Within PBEsol on r2SCAN geometries, Cu-site Nb in amorphous Cu₅₀Ta₅₀ (arithmetic mean over sites) (remark: not checked against measurements; a learned potential made the glass; only 1 site gave a value; sites were chosen for an easy hop of the host's atom) is found to have a binding energy to a neighboring Cu vacancy (positive = attractive) of -0.15 eV and a jump barrier into an adjacent copper vacancy of 0.61 eV.
Si–O bond breaking mediated by two HF in the SiO₂ model compound Si(OH)₃-OSi(OH)₃ in water (with 3 extra water molecules treated explicitly, 1 mol L⁻¹ preassembled etchant, via an associative pathway) was studied in LC-ωPBE-D3(BJ)/SMD//B3LYP-D4 (remark: this method missed its lab check), where its product-complex free energy at 25 °C, referenced to the free reactants equals 15.0 kJ/mol.
Phosphorus on the nitrogen site adjacent to hydrogen in an interstitial position in GaN (total magnetic moment 1 μB for q = 0 and 0 μB for q = -1, metastable configuration at q = 0) was studied in DD-r2SCAN (remark: one charge is never the lowest (negative U); such barriers missed their lab check, and real ones can be far lower), where its classical electron trapping barrier from configuration-coordinate potential energy curves, defect charge 0 before capture equals 0.11 eV and its nonradiative electron capture barrier in the Marcus approximation, charge state 0 before capture equals 0.25 eV.
Interstitial sulfur diffusion in W (Pm3̄n, cubic) (exposed to H₂S and H₂ at 1 bar each, extrapolated from infinite dilution, ignoring compound formation) was studied in r2SCAN+rVV10 + harmonic transition-state theory on rescaled r2SCAN geometries and vibrations (remark: not checked against measurements), where its log10 permeability in atoms/(m·s) at 100 °C equals -46.8, its log10 permeability in atoms/(m·s) at 400 °C equals -17.2 and its log10 permeability in atoms/(m·s) at 800 °C equals -3.3.
silicon native-oxide cluster Si(OSiH₃)₂(SiH₃)-H: hydrolytic Si-H cleavage by water assisted by H₃PO₄ in aqueous solution (3 additional explicit water molecules, 1 M etchant, associative mechanism) was studied in ωB97M-V/C-PCM//B3LYP-D4 (remark: this method missed its lab check), where its G_rel of the reactant complex (RC) at 25 °C, with the infinitely separated reactants set to zero equals 33.0 kJ/mol, its Gibbs free energy of the first transition state (Si-O bond formation and 2 H transfers) relative to the separated reactants at 25 °C equals 99.9 kJ/mol, its ΔGIM relative to the sum of the isolated reactants (adduct intermediate, T = 25 °C) equals 73.0 kJ/mol, its free energy of the second transition state (Si–H bond breaking and hydrogen transfer) with respect to the isolated reactants at 25 °C equals 106.8 kJ/mol and its product-complex free energy at 25 °C, referenced to the free reactants equals -53.9 kJ/mol.
Within rev-vdW-DF2//r2SCAN+rVV10, the etch reaction 1/2 Y2O3(s) + 3 Hacnac(g) → Y(acnac)3(g) + 1.5 H2O(g) (acnac = 4-iminopent-2-en-2-olate) of bulk Y2O3 (Ia-3) (remark: only r2SCAN+rVV10 has a lab check's verdict) is found to have a ΔE_overall per atom removed of 0.78 eV.
Carbon on the oxygen site adjacent to yttrium on the zirconium site in HfZrO₄ (Pc, monoclinic) (polar orthorhombic phase, Hf and Zr in alternate (001) planes, charge +2, spin 1/2, on the O site with 2 Hf and 2 Zr at a mean 2.19 Å, about C1 symmetry, nucleus: Y with 7 O at 2.11 to 2.82 Å, part of the defect, 3.3 Å from the atom with the most spin) was studied in HSE06 (remark: the isotropic part lacks core polarization), where its isotropic part of the ⁸⁹Y hyperfine tensor equals 0.43 MHz and its anisotropic ⁸⁹Y hyperfine parameter b (A∥ = a + 2b) equals -0.06 MHz.
Within PBEsol ΔSCF on r2SCAN+rVV10 geometries, a C atom (bonded to 3 H and In; one of 3 alike) of intact adsorbed InMe3 on CoSi₂(111) without adsorbates, its outer trilayer consisting of one Co plane between two Si planes (coverage 0.91 × 10¹⁴ cm⁻²) (remark: its lab check passed, but had no case like this; at best metastable, as a reacted form is lower) is found to have a C 1s BE (vs. EF, one-point calibration to experiment) of 282.08 eV.